NbV2Ru6Zn3 [No. 71] was studied in AM05 (remark: doubtful: it includes the strain energy of another functional's geometry), where its formation energy referenced to the Fm-3m phases of NbRu2Zn and VRu2Zn equals 4.759 meV per atom.